Simulation summary

the P6₃mc phase of ZnO with 2.08% of its zinc atoms replaced by aluminum (8.8×10²⁰ cm⁻³) (periodically repeated neutral dopants, lattice constants fixed at the undoped r2SCAN values, no SOC) was studied in LAK on r²SCAN geometries (remark: not checked against measurements), where its theoretical EC − EV of the undoped host equals 1.462 eV.

the gas-phase dissociative electron attachment e⁻ + TaBr2 → TaBr + Br⁻ was studied in r²SCAN-D4//ωB97X-D3(BJ) (remark: not checked against measurements; includes a large, rough spin-orbit shift; a ground state's spin is unsure), where its 0 K thermochemical threshold energy equals 1.50 eV.